DFT results

formula & space group & case & method & remark & result \\
\hline
Al2GaB2Sb5 & R3m & - & r2SCAN0 & - & theoretical E_gap 1.01 eV \\
ZnMg5 & P-62m & - & PET-OMAD-S (machine-learned potential) & - & cell volume per atom 20.6 Å³ per atom \\
Nb2InLuO8 & Cm & - & GGA-PBEsol & - & frequency of the lowest Γ-point optical mode (negative values denote imaginary frequencies) 61.65 cm^-1; ε_∞ (isotropic average) 4.495; direction-averaged n(0) 2.120 \\
AuCs2Cl & Cmcm & (001) in-plane biaxial strain of -1.2% & HSE & - & cell volume per atom 43.1 Å³ per atom \\
Sb3Se2 & R-3m & (0001) in-plane biaxial strain of -2.4% & r²SCAN & - & frequency of the lowest Γ-point optical mode (negative values denote imaginary frequencies) 26.49 cm^-1 \\
AlGaAg2S4 & I-4 & - & PET-OMat-S+D3(BJ) (machine-learned potential) & - & elastic constant C44 20.19 GPa; Poisson's ratio ν_H in the Hill approximation 0.388; longitudinal sound velocity v_l (polycrystalline) 4.597 km/s; aggregate shear-wave velocity V_S 1.967 km/s; elastic Debye temperature θ_D 239.9 K \\
WRh2Al & I4/mmm & - & GGA-PBEsol & - & product of resistivity and electron mean free path, averaged over directions 8.101 10⁻¹⁶ Ω m²; basal-plane resistivity scaling figure of merit (ρ_0λ) 7.567 10⁻¹⁶ Ω m²; (ρλ)_c 9.432 10⁻¹⁶ Ω m²; Poisson's ratio ν_H in the Hill approximation 0.354; longitudinal sound velocity v_l (polycrystalline) 5.510 km/s; aggregate shear-wave velocity V_S 2.622 km/s \\
V8N & Fm-3m & - & r²SCAN & without LO-TO splitting & maximum zone-center phonon frequency (no LO-TO splitting) 643 cm^-1 \\